{"formula": "tetragonal Ge3B4O8Te4", "sg": "I-4", "xc": "PBE", "calculated direct gap Eg^dir [eV]": 1.35}
{"formula": "scheelite-type RbReO4", "xc": "HSE06", "calculated direct gap Eg^dir [eV]": 5.64}